Relaxed structures from a DFT study of these cases:
- O on N's site with added H near the interface of Al2O3 on GaN(0001)
- O on N's site near the interface of Al2O3 on GaN(0001)

They can include metastable forms and reference structures, such as a clean host or a free molecule. Learned potentials proposed many of the starting structures, and made any amorphous part.

A periodic cell (Al52Ga75H5N74O80), relaxed in HSE06:
286
Lattice="11.4785 0 0 -0.4415 11.47 0 -0.3313 -0.3754 23.6772" pbc="T T T"
N 7.86 5.497 0.032
N 0.792 10.09 0.033
N 8.737 2.458 0.107
N 2.525 4.005 0.075
N 10.953 4.783 0.113
N 6.959 8.557 0.143
N 6.537 0.179 0.23
N 0.34 1.684 0.193
N 4.753 6.263 0.157
N 3.906 9.376 0.176
N 1.688 7.065 0.251
N 10.042 7.835 0.281
N 9.157 10.894 0.274
Ga 5.157 1.488 0.676
Ga 2.157 2.199 0.709
Ga 7.352 3.74 0.671
Ga 4.308 4.472 0.749
Ga 2.542 10.631 0.741
Ga 8.3 0.733 0.846
Ga 10.474 3.002 0.757
Ga 1.222 5.239 0.785
Ga 9.575 6.002 0.788
Ga 6.56 6.752 0.763
Ga 3.498 7.582 0.788
Ga 0.337 8.362 0.817
Ga 5.67 9.835 0.818
Ga 10.966 11.336 0.801
Ga 8.68 9.09 0.869
N 5.178 1.447 2.666
N 2.108 2.215 2.682
N 10.499 2.958 2.703
N 7.39 3.731 2.672
N 4.297 4.496 2.715
N 1.224 5.272 2.734
N 9.611 6.013 2.733
N 6.538 6.79 2.723
N 3.468 7.577 2.724
N 2.532 10.626 2.709
N 10.957 11.364 2.744
N 8.286 0.693 2.771
N 0.354 8.325 2.757
N 8.716 9.1 2.785
N 5.65 9.864 2.753
Ga 3.424 0.943 3.347
Ga 5.634 3.221 3.334
Ga 4.776 6.273 3.345
Ga 1.706 7.057 3.273
Ga 6.507 0.193 3.364
Ga 0.35 1.691 3.361
Ga 8.722 2.485 3.365
Ga 2.537 3.992 3.379
Ga 10.93 4.735 3.364
Ga 7.846 5.5 3.361
Ga 10.042 7.805 3.365
Ga 6.955 8.573 3.396
Ga 3.875 9.374 3.358
Ga 0.793 10.098 3.417
Ga 9.176 10.885 3.396
O 1.848 7.107 5.183
N 6.51 0.191 5.313
N 3.405 0.944 5.307
N 0.348 1.664 5.319
N 8.718 2.458 5.319
N 5.624 3.233 5.295
N 2.494 4.042 5.342
N 10.902 4.674 5.289
N 7.86 5.514 5.31
N 4.779 6.287 5.301
N 10.001 7.831 5.29
N 6.948 8.593 5.339
N 3.873 9.382 5.311
N 9.179 10.886 5.343
N 0.78 10.033 5.363
Ga 5.175 1.453 5.949
Ga 7.401 3.742 5.947
Ga 4.293 4.508 5.933
Ga 6.554 6.79 5.947
Ga 3.534 7.602 5.942
Ga 8.281 0.68 5.961
Ga 2.089 2.223 5.981
Ga 10.491 2.924 5.968
Ga 9.651 6.025 5.962
Ga 0.278 8.238 6.046
Ga 8.724 9.101 5.962
Ga 5.638 9.886 5.957
Ga 2.526 10.626 5.98
Ga -0.524 11.354 5.997
Ga 1.113 5.282 6.059
H 0.139 6.587 6.524
N 8.293 0.666 7.914
N 5.178 1.451 7.895
N 2.102 2.193 7.941
N 10.519 2.95 7.934
N 7.417 3.738 7.897
N 4.319 4.507 7.875
N 9.603 6.017 7.924
N 6.537 6.813 7.891
N 3.412 7.567 7.874
N 8.765 9.089 7.917
N 5.628 9.878 7.903
N 2.537 10.633 7.927
N -0.073 -0.089 7.953
N 1.252 5.215 8.04
N 0.359 8.361 8.004
Ga 8.739 2.451 8.536
Ga 5.643 3.233 8.502
Ga 4.766 6.295 8.487
Ga 6.98 8.615 8.511
Ga 3.858 9.362 8.537
Ga 6.512 0.201 8.553
Ga 3.429 0.93 8.585
Ga 0.349 1.674 8.63
Ga 2.595 3.954 8.577
Ga 10.904 4.745 8.591
Ga 7.843 5.527 8.555
Ga 1.661 7.048 8.587
Ga 10.069 7.787 8.591
Ga 0.797 10.111 8.642
Ga 9.197 10.877 8.575
N 5.638 3.256 10.428
N 4.782 6.321 10.409
N 6.992 8.668 10.443
N 6.49 0.247 10.499
N 3.404 0.925 10.543
N 8.743 2.457 10.473
N 2.616 3.966 10.535
N 7.814 5.534 10.52
N 10.071 7.754 10.546
N 3.853 9.372 10.477
N 9.223 10.886 10.524
N 0.35 1.64 10.632
N 10.874 4.743 10.564
N 1.702 7.029 10.571
N 0.81 10.031 10.603
Ga 7.396 3.72 11.05
Ga 1.229 5.21 11.003
Ga 10.475 2.929 11.146
Ga 4.388 4.556 11.08
Ga 6.515 6.873 11.066
Ga 3.492 7.586 11.088
Ga 8.777 9.111 11.091
Ga 5.634 9.921 11.055
Ga 8.284 0.674 11.164
Ga 5.154 1.524 11.163
Ga 2.129 2.209 11.22
Ga 2.547 10.616 11.218
Ga 9.534 6.022 11.274
Ga 0.342 8.24 11.254
Ga -0.509 11.277 11.305
H 8.324 0.639 12.704
O 1.094 5.03 12.839
O 6.593 7.395 12.829
O 4.81 1.937 12.935
O 7.319 3.374 12.874
O 4.772 4.779 12.926
O 3.892 7.508 12.887
O 9.082 8.97 12.922
O 5.335 9.993 12.871
O 1.834 2.455 13.059
O 10.392 3.004 13.084
O 9.034 6.14 13.136
O -0.245 10.719 13.104
O 2.564 10.843 13.105
O 0.229 7.859 13.168
Al 5.603 3.305 13.743
Al 8.15 7.68 13.661
Al 0.505 3.593 13.79
Al 5.304 8.382 13.803
Al 8.722 2.905 13.887
Al 4.035 6.075 13.918
Al 0.836 6.38 13.937
Al 4.176 10.888 13.936
Al 10.576 9.212 14.068
Al 1.133 11.146 14.316
Al 2.827 2.407 14.547
O 8.651 1.333 14.752
O -0.294 5.241 14.827
O 2.431 6.203 14.757
Al 9.335 5.742 14.914
O 6.973 8.623 14.851
O 5.526 0.472 15.01
O 4.116 3.588 15.004
O 4.262 9.42 14.973
O 5.089 6.866 15.058
O 9.641 7.628 15.106
O 0.416 0.789 15.183
O 3.032 0.757 15.236
O 6.652 2.98 15.225
O 8.97 4.025 15.181
O 0.711 9.633 15.239
O 9.447 10.251 15.218
Al 10.143 0.507 15.369
O 1.342 3.155 15.366
Al 7.019 1.174 15.585
O 7.527 5.946 15.668
Al 7.968 9.64 15.936
Al 6.504 7.327 16.122
Al 7.461 4.225 16.29
Al 4.494 0.842 16.498
Al 2.423 6.491 16.506
O 7.255 11.093 16.547
Al 0.618 1.977 16.64
Al -0.16 5.066 16.627
Al 4.346 3.958 16.732
Al 4.071 9.157 16.659
O 10.322 1.449 16.839
O 2.585 8.217 16.843
O 0.75 6.494 16.897
Al 0.974 9.096 16.89
O 9.731 5.827 16.963
Al 9.615 7.61 17.02
O 7.969 8.28 17.082
O 6.145 1.433 17.2
O 3.814 2.366 17.292
O 5.92 4.516 17.375
O 3.233 5.216 17.414
O 5.326 8.055 17.351
O 10.767 8.897 17.439
O -0.015 3.56 17.512
O 3.974 10.752 17.458
O 8.504 3.823 17.773
Al 9.555 2.461 18.027
Al 7.145 0.361 18.067
O 1.496 1.403 18.129
O 1.548 9.856 18.474
O 8.491 1.182 18.75
Al 9.061 5.359 18.698
Al 3.297 2.325 18.978
O 9.695 7.218 19.003
Al 5.065 7.684 19.065
Al 10.27 9.308 19.118
Al 1.527 -0.019 19.207
Al 5.888 4.641 19.202
O 5.903 10.795 19.245
O -0.635 11.023 19.314
Al 0.306 3.467 19.382
O 2.131 3.681 19.353
Al 2.925 5.323 19.373
O 4.644 6.017 19.424
O 3.739 8.817 19.426
O 8.68 10.122 19.363
Al 4.085 10.657 19.354
O 10.553 2.2 19.502
O 10.702 4.958 19.458
O 1.67 6.646 19.46
O 3.386 0.605 19.596
Al 1.935 8.45 19.65
Al 9.855 0.504 19.678
O 4.801 3.279 19.676
O 7.533 5.206 19.705
Al -0.201 6.667 19.814
O 6.488 8.104 19.941
Al 7.108 9.693 19.868
O 0.108 8.503 20.08
O 1.577 -0.278 21.137
O 6.726 2.098 21.347
O 0.535 3.623 21.308
O 3.044 5.135 21.301
O 3.972 10.629 21.318
O 9.312 0.633 21.408
O 3.4 2.284 21.548
O 5.804 4.775 21.526
O 2.033 8.656 21.468
Al 5.235 2.947 21.558
O 8.958 3.858 21.581
Al 7.6 5.13 21.648
O 10.779 6.32 21.555
O 7.239 9.759 21.636
Al 3.159 0.458 21.677
O 8.015 6.922 21.723
O 4.823 7.645 21.741
O 10.025 9.264 21.739
Al 0.472 9.596 21.762
Al 8.339 2.137 21.899
Al 2.233 3.643 21.86
Al 10.604 4.519 21.904
Al 6.626 8.071 21.885
Al 4.478 5.896 21.972
Al 3.66 9.011 21.997
Al 9.623 7.527 22.133
Al 8.763 10.48 22.134
H 6.24 -0.222 22.888
H -0.004 1.282 22.851
H 1.348 6.715 22.909
N 3.089 0.516 23.655
N 5.255 2.869 23.653

A periodic cell (Al52Ga75H5N74O80, charge +1, net moment 1 μB), relaxed in HSE06:
286
Lattice="11.4785 0 0 -0.4415 11.47 0 -0.3313 -0.3754 23.6772" pbc="T T T"
N 7.824 5.474 0.005
N 0.807 10.113 0
N 8.736 2.46 0.104
N 2.528 3.994 0.055
N 10.964 4.75 0.055
N 6.923 8.551 0.125
N 6.533 0.169 0.227
N 0.341 1.675 0.177
N 4.753 6.255 0.159
N 1.716 7.033 0.205
N 3.893 9.359 0.172
N 9.147 10.922 0.243
N 10.039 7.826 0.404
Ga 5.153 1.481 0.663
Ga 2.16 2.189 0.685
Ga 10.481 2.985 0.747
Ga 7.332 3.717 0.662
Ga 4.307 4.459 0.734
Ga 9.546 5.866 0.702
Ga 0.455 8.383 0.722
Ga 2.556 10.64 0.728
Ga 8.286 0.746 0.842
Ga 1.221 5.217 0.757
Ga 6.549 6.742 0.758
Ga 3.504 7.566 0.802
Ga 8.586 9.178 0.805
Ga 5.642 9.835 0.819
Ga 10.962 11.337 0.779
Ga 10.046 7.785 2.588
N 5.183 1.436 2.656
N 2.111 2.198 2.661
N 10.504 2.966 2.706
N 7.391 3.723 2.666
N 4.304 4.486 2.702
N 1.221 5.258 2.721
N 9.598 5.952 2.674
N 6.533 6.783 2.72
N 0.391 8.332 2.697
N 8.696 9.109 2.747
N 2.537 10.619 2.697
N 10.95 11.362 2.725
N 8.289 0.684 2.77
N 3.437 7.558 2.753
N 5.646 9.848 2.757
Ga 3.433 0.935 3.336
Ga 0.355 1.692 3.349
Ga 5.636 3.207 3.326
Ga 2.552 3.967 3.345
Ga 4.767 6.259 3.348
Ga 1.675 7.028 3.307
Ga 6.506 0.183 3.364
Ga 8.725 2.48 3.362
Ga 10.942 4.735 3.374
Ga 7.83 5.488 3.353
Ga 6.951 8.558 3.402
Ga 3.867 9.361 3.364
Ga 0.794 10.115 3.388
Ga 9.182 10.884 3.397
H 10.102 7.839 4.568
N 6.519 0.178 5.313
N 3.425 0.932 5.297
N 0.349 1.685 5.31
N 8.74 2.468 5.319
N 5.641 3.222 5.288
N 2.539 3.989 5.309
N 10.943 4.754 5.329
N 7.857 5.513 5.305
N 4.759 6.283 5.304
O 1.661 7.044 5.331
N 6.97 8.583 5.344
N 3.86 9.35 5.318
N 0.789 10.091 5.336
N 9.185 10.872 5.343
N 10.073 7.804 5.572
Ga 4.318 4.49 5.934
Ga 11.388 -0.082 6.002
Ga 8.286 0.684 5.967
Ga 5.187 1.445 5.951
Ga 2.106 2.19 5.977
Ga 10.505 2.945 5.981
Ga 7.401 3.728 5.955
Ga 1.208 5.187 6.021
Ga 9.595 5.963 6.026
Ga 6.542 6.789 5.96
Ga 3.508 7.58 5.977
Ga 8.699 9.132 6.039
Ga 5.636 9.875 5.964
Ga 2.55 10.636 5.983
Ga 0.363 8.383 6.084
N 8.296 0.667 7.917
N 5.176 1.447 7.895
N 2.096 2.199 7.935
N 10.521 2.95 7.938
N 7.414 3.738 7.902
N 4.314 4.508 7.873
N 6.543 6.811 7.9
N 3.422 7.567 7.899
N 5.631 9.877 7.908
N 2.53 10.627 7.926
N -0.073 -0.102 7.954
N 1.217 5.262 7.961
N 9.605 6.009 7.953
N 0.362 8.311 7.988
N 8.759 9.095 7.965
Ga 8.738 2.451 8.548
Ga 5.637 3.227 8.511
Ga 4.774 6.29 8.503
Ga 6.968 8.613 8.545
Ga 6.513 0.202 8.562
Ga 3.426 0.931 8.591
Ga 0.35 1.667 8.639
Ga 2.578 3.971 8.557
Ga 10.902 4.735 8.611
Ga 7.834 5.519 8.585
Ga 1.687 7.046 8.611
Ga 10.059 7.782 8.621
Ga 3.863 9.369 8.553
Ga 9.195 10.887 8.608
Ga 0.797 10.097 8.653
N 5.633 3.252 10.434
N 4.786 6.319 10.42
N 6.488 0.25 10.505
N 3.4 0.923 10.542
N 8.744 2.456 10.481
N 2.604 3.975 10.509
N 7.813 5.531 10.538
N 6.988 8.666 10.468
N 3.853 9.376 10.485
N 9.221 10.889 10.548
N 0.345 1.633 10.631
N 10.879 4.74 10.571
N 1.705 7.025 10.577
N 10.07 7.752 10.561
N 0.804 10.019 10.603
Ga 1.228 5.21 11.023
Ga 7.393 3.714 11.062
Ga 4.382 4.553 11.079
Ga 6.514 6.869 11.093
Ga 3.499 7.589 11.097
Ga 8.774 9.113 11.114
Ga 5.632 9.927 11.072
Ga 8.278 0.676 11.183
Ga 5.146 1.521 11.173
Ga 2.123 2.21 11.205
Ga 10.475 2.924 11.159
Ga 2.542 10.613 11.227
Ga 9.535 6.017 11.293
Ga 0.342 8.234 11.274
Ga -0.507 11.274 11.323
H 8.306 0.638 12.722
O 1.096 5.029 12.847
O 4.783 1.941 12.945
O 7.318 3.361 12.88
O 4.785 4.778 12.92
O 6.6 7.394 12.852
O 3.911 7.519 12.89
O 9.089 8.97 12.94
O 5.338 10.01 12.882
O 1.839 2.454 13.038
O 10.397 3.003 13.094
O 9.039 6.138 13.148
O -0.239 10.72 13.118
O 2.561 10.83 13.106
O 0.23 7.85 13.171
Al 8.158 7.68 13.681
Al 5.606 3.302 13.75
Al 0.519 3.584 13.792
Al 5.313 8.401 13.814
Al 8.724 2.908 13.9
Al 4.061 6.08 13.91
Al 0.849 6.381 13.948
Al 4.17 10.907 13.948
Al 10.584 9.214 14.086
Al 1.142 11.123 14.338
Al 2.858 2.388 14.508
O 2.457 6.194 14.736
O 8.665 1.335 14.761
O -0.278 5.243 14.84
Al 9.349 5.74 14.921
O 6.978 8.631 14.863
O 5.545 0.483 15.012
O 4.128 3.582 14.998
O 4.275 9.435 14.979
O 5.093 6.869 15.074
O 9.631 7.625 15.117
O 3.064 0.739 15.217
O 0.446 0.769 15.224
O 6.663 2.984 15.227
O 8.966 4.034 15.189
O 0.708 9.59 15.237
O 9.457 10.265 15.235
O 1.375 3.14 15.344
Al 10.167 0.524 15.382
Al 7.033 1.181 15.589
O 7.544 5.961 15.699
Al 7.974 9.653 15.94
Al 6.509 7.338 16.134
Al 7.455 4.235 16.292
Al 4.51 0.852 16.496
Al 2.472 6.519 16.471
Al 0.646 2.021 16.643
Al -0.109 5.142 16.633
O 7.256 11.099 16.554
Al 4.33 3.959 16.723
Al 4.098 9.181 16.665
O 10.34 1.544 16.813
O 0.767 6.635 16.795
O 2.641 8.223 16.847
Al 0.965 8.979 16.87
O 9.768 5.834 16.992
Al 9.596 7.612 17.025
O 7.967 8.303 17.101
O 6.154 1.449 17.204
O 3.811 2.367 17.286
O 5.905 4.522 17.367
O 3.202 5.217 17.403
O 5.343 8.071 17.362
O 10.747 8.89 17.439
O 0.092 3.653 17.523
O 3.993 10.768 17.468
O 8.497 3.842 17.784
Al 9.51 2.46 18.028
Al 7.132 0.357 18.067
O 1.504 1.431 18.148
O 1.532 9.824 18.451
O 8.492 1.164 18.741
Al 9.062 5.366 18.715
Al 3.295 2.319 18.972
O 9.686 7.205 19.026
Al 5.062 7.68 19.065
Al 10.281 9.328 19.099
Al 1.539 -0.03 19.175
Al 5.876 4.639 19.189
O 5.913 10.783 19.249
O -0.631 11.042 19.282
Al 0.325 3.465 19.366
O 2.153 3.685 19.378
Al 2.907 5.335 19.364
O 4.628 6.014 19.41
O 1.629 6.649 19.44
O 3.74 8.815 19.434
O 8.7 10.121 19.416
Al 4.095 10.652 19.357
O 10.543 2.221 19.472
O 3.39 0.592 19.59
O 10.68 4.948 19.552
Al 1.93 8.451 19.637
Al 9.868 0.519 19.673
O 4.812 3.263 19.668
O 7.517 5.218 19.706
Al -0.228 6.687 19.858
O 6.492 8.086 19.944
Al 7.115 9.676 19.861
O 0.091 8.526 20.096
O 1.578 -0.287 21.112
O 6.725 2.081 21.345
O 0.54 3.587 21.295
O 3.022 5.154 21.3
O 3.974 10.62 21.319
O 9.327 0.647 21.4
O 3.408 2.276 21.535
Al 5.233 2.933 21.535
O 5.786 4.768 21.517
O 2.029 8.64 21.458
O 8.938 3.856 21.57
Al 7.58 5.124 21.624
O 10.778 6.345 21.609
O 7.231 9.752 21.634
Al 3.159 0.451 21.654
O 4.815 7.634 21.733
Al 0.473 9.596 21.731
Al 2.238 3.634 21.829
Al 10.602 4.509 21.818
O 8.019 6.918 21.761
O 10.019 9.241 21.798
Al 8.336 2.137 21.893
Al 6.613 8.063 21.866
Al 4.466 5.89 21.969
Al 3.654 8.999 21.986
Al 8.759 10.485 22.095
Al 9.613 7.525 22.206
H -0.01 1.284 22.835
H 6.237 -0.237 22.885
H 1.417 6.664 22.864
N 3.092 0.512 23.636
N 5.25 2.856 23.641
